Compound & Symmetry & System & Theory & Result \\
\hline
CuAl2PN4 & I-4 & - & r²SCAN & net spin moment 0.00 Bohr magnetons per atom \\
trigonal Fe$_2$Pt$_3$Al intermetallic & P$\bar{3}$m1, No. 164 & - & r²SCAN & bulk modulus B 206 GPa \\
trigonal Pr$_2$Te$_3$O$_{12}$ & P$\bar{3}$m1, No. 164 & - & r²SCAN & bulk modulus B 113 GPa \\
orthorhombic yttrium indium selenide Y$_3$InSe$_6$ & Pnnm, No. 58 & - & r²SCAN & shear modulus μ 34 GPa; E-modulus 88 GPa \\
CsPt8Si8 & P-1 & - & r²SCAN & shear modulus μ 58 GPa; E-modulus 151 GPa \\
tetragonal bismuth aluminum oxide BiAlO$_3$ & I4/m, No. 87 & - & r2SCAN+rVV10 & bulk modulus B 91 GPa \\
Zr6CuAu2 & Fmmm & - & PBEsol & net spin moment 0.00 Bohr magnetons per atom \\
tetragonal Cs$_3$KAu$_4$ intermetallic & P4/mmm, No. 123 & start: r²SCAN & G0W0 from r2SCAN & lowest direct r2SCAN+G0W0 bandgap 2.37 eV; direct QP gap minus fundamental QP gap (G_0W_0 from r2SCAN) 0.86 eV \\
NbAlB & Cmcm & - & r²SCAN & cell volume per atom 12.6 Å³ per atom \\
monoclinic SrPd$_5$Pt$_3$TlSi$_8$ & Pm, No. 6 & - & r²SCAN & ΔE vs. competing phases 32 meV/atom; D(E$_F$) 0.16 per eV per atom \\
monoclinic PtIn intermetallic & C2/m, No. 12 & (11$\bar{2}$) slab & r²SCAN & surface formation energy 1.17 J/m^2 \\
tetragonal Sc$_2$Co$_2$Sn intermetallic & P4/mbm, No. 127 & - & r²SCAN & theoretical density 6.29 g/cm³; ΔE vs. competing phases 90 meV/atom; cohesion energy 4.52 eV per atom; D(E$_F$) 0.53 per eV per atom \\